At the optPBE-vdW level, rhombohedral KNbO3 [R3m] shows an average electron effective mass of 0.84 m_0.

According to LDA, WTiCo<sub>8</sub>Al<sub>2</sub> [P3m1] has a net spin moment of 0.16 μ_B/atom.

According to PBEsol, Ca<sub>2</sub>AlSbO<sub>6</sub> [Fm-3m] (remark: without LO-TO splitting) has a highest optical phonon frequency at Γ of 877 cm⁻¹.

According to HSE06+D3, yttrium(III) bromide [R-3] has a bulk modulus B<sub>0</sub> of 9 GPa.

At the optB86b-vdW level, Heusler ZrRu<sub>2</sub>Sn shows an E<sub>f</sub> of -0.60 eV/atom.

At the r²SCAN0 level, Cd<sub>3</sub>ZnS<sub>3</sub>Te [P3m1] shows a calculated smallest direct gap of 1.545 eV.

At the r2SCAN level, TiNi<sub>5</sub>Cu<sub>2</sub> [I4/mmm] (-0.8% biaxial strain in the (001) plane) shows an E<sub>strain</sub> of 0.898 meV atom⁻¹ and an avg. in-plane stress (+ = tension) of -1.457 GPa.

According to r2SCAN, Sc<sub>5</sub>MnPd<sub>4</sub> [P4/mmm] (spins ferromagnetic) (remark: doubtful) has an E<sub>f</sub> of -0.75 eV/atom.

According to rev-vdW-DF2, Zr<sub>2</sub>Hf<sub>2</sub>PtSe<sub>10</sub> [P3m1] (-1.5% uniaxial strain along [11-20]) has an average volume per atom of 24.1 Å^3/atom.

According to r2SCAN, ZrSeS [P-4m2] (+0.5% uniaxial strain along [100]) has a calculated smallest direct gap of 0.369 eV.

At the r2SCAN level, AgGaSe<sub>2</sub>O<sub>8</sub> [C2/m] shows an E<sub>f</sub> of -0.92 eV/atom.

At the HSE06+BSE level, KHTeO<sub>3</sub> [P-1] shows an E<sub>b</sub> (lowest direct exciton) of 1.109 eV, a first bright exciton energy E<sub>X</sub> of 3.873 eV and an index of refraction n at a wavelength of 589 nm accounting for electron-hole attraction of 1.910.

According to PET-OMat-S (machine-learned potential), HfCuIn [P-62m] (+1.5% biaxial strain in the (0001) plane) has an average volume per atom of 18.5 Å^3/atom.

According to AM05+SOC, Hf<sub>3</sub>Pt<sub>2</sub>NiAl<sub>3</sub> [P-62m] (+1.6% uniaxial strain along [0001]) has an electronic DOS in a window of about ±0.2 eV centered on the Fermi energy of 0.356 states/eV per atom.

At the PBEsol level, Cu<sub>2</sub>HgTiSeTe<sub>3</sub> [Cm] shows a calculated band gap E<sub>g</sub> of 0.00 eV.

According to r2SCAN, AuCuBr<sub>6</sub> [P3] has an electronic DOS in a window of about ±0.4 eV centered on the Fermi energy of 0.749 states/eV per atom and a configurational energy (R-3 ordering taken as zero) of 12.06 meV atom⁻¹.

According to MS2, TiAl3-type Pd<sub>3</sub>In [I4/mmm] (-2% biaxial strain in the (001) plane) has a calculated band gap E<sub>g</sub> of 0.00 eV.

At the r²SCAN+D3(BJ) level, HfZrSeTe<sub>5</sub> [Pm] shows an E<sub>f</sub> of -0.84 eV/atom.

At the PBEsol level, D022-MgAl<sub>3</sub> shows a bulk modulus B<sub>0</sub> of 69 GPa.

At the r2SCAN level, ScIr<sub>2</sub>Al [Fm-3m] (on the lattice of ScIr2Cd) shows a VRH Poisson's ratio of 0.235, an isotropic aggregate V<sub>P</sub> of 4.554 km s⁻¹, a transverse sound velocity v<sub>t</sub> of the polycrystalline aggregate of 2.679 km s⁻¹ and a θ<sub>D</sub> from elastic constants of 346.3 K.

According to r2SCAN, Sr<sub>2</sub>W<sub>3</sub>O<sub>8</sub> [C2/m] (-2.4% biaxial strain in the (010) plane) has a unit-cell parameter a of 12.03 Å, a unit-cell parameter b of 5.975 Å, a unit-cell parameter c of 4.837 Å, a density of 8.418 g cm⁻³, a mean NN distance of 2.071 Å and a minimum first-shell coordination distance d<sub>min</sub> of W of 2.003 Å.

According to vdW-DF-C09, Sc<sub>3</sub>CoCu<sub>2</sub> [P4/mmm] has an electronic DOS in a window of about ±0.2 eV centered on the Fermi energy of 0.733 states/eV per atom and a highest spin moment of any atom of 0.447 Bohr magnetons.

According to PBEsol, K<sub>9</sub>NTe<sub>3</sub> [Pm-3m] has a VRH Poisson's ratio of 0.291, an isotropic aggregate V<sub>P</sub> of 3.171 km s⁻¹, a transverse sound velocity v<sub>t</sub> of the polycrystalline aggregate of 1.722 km s⁻¹ and a θ<sub>D</sub> from elastic constants of 173.3 K.

At the PET-MAD-S 1.6 (machine-learned potential) level, Pb4HgS5 [I4/mmm] shows a bulk modulus B<sub>0</sub> of 37 GPa.

According to r2SCAN, Co<sub>4</sub>Al<sub>3</sub>Si [R3] (+3.6% shear strain between [1-100] and [0001]) has a mean NN distance of 2.313 Å, a minimum first-shell coordination distance d<sub>min</sub> of Al of 2.346 Å and a maximum first-shell bond length around aluminum of 2.860 Å.

At the r²SCAN+D3(BJ) level, C<sub>2</sub>H<sub>4</sub>Sb<sub>4</sub> [Cc] (at 4.5 GPa) (remark: doubtful: two programs disagree under rVV10) shows a minimum first-shell coordination distance d<sub>min</sub> of Sb of 1.862 Å.

At the HSE06+D3 level, C8H6Br2N2 [Pca21] shows a calculated band gap E<sub>g</sub> of 4.10 eV.

At the MS-B86bl level, ErLi2Au3 [P4/mmm] (remark: not the ground state; doubtful: the cell isn't fully relaxed) shows an electronic DOS in a window of about ±0.2 eV centered on the Fermi energy of 1.028 states/eV per atom, a spin polarization near the Fermi level of -69.24 % and a highest spin moment of any atom of 2.502 Bohr magnetons.

At the rev-vdW-DF2 level, Nb<sub>3</sub>MoN<sub>4</sub> [P-6m2] (+0.5% biaxial strain in the (0001) plane) shows an average volume per atom of 10.5 Å^3/atom.

According to HSE06, CoNi<sub>5</sub>Al<sub>2</sub> [I4/mmm] (on the lattice of Ni5PtAl2) has a calculated band gap E<sub>g</sub> of 0.00 eV.

According to LAK, In<sub>2</sub>Sn<sub>5</sub> [R-3m] (remark: doubtful) has an electronic DOS in a window of about ±0.2 eV centered on the Fermi energy of 0.424 states/eV per atom.

According to r²SCAN-L, Ti<sub>5</sub>Ni<sub>4</sub>Al [P4/mmm] has an electronic DOS in a window of about ±0.2 eV centered on the Fermi energy of 1.188 states/eV per atom.